1. underdense amorphous InGaZnO₄ of density 5.24 g/cm³, O atom (bonded to 2 In and 2 Zn; 3.36 Å from the defect) at an O vacancy holding one H (charge +1; as H on metal; the missing O was bonded to 1 In, 1 Ga and 1 Zn; nearest metals Ga at 1.6 Å, Zn at 2.1 Å, In at 2.5 Å, Zn at 3.0 Å and In at 3.6 Å): r2SCAN (remark: not checked against measurements; a learned potential made the glass; without the cell's charged background, about 0.2 eV higher per unit of positive charge; with the core hole its sign may differ) initial-state ΔBE(O 1s) vs. the O mean in the defect-free film -0.30 eV, initial-state contribution to the O 1s binding energy shift, referenced to the same atom with no defect present 0.02 eV